formula & symmetry & case & method & shear strength of the perfect crystal [GPa] & shear strain at maximum shear stress [%] \\
\hline
HgGaSbTe & R3m & plane: (0 0 1), along: 1 0 0 & r2SCAN+rVV10 & 2.0 & 18 \\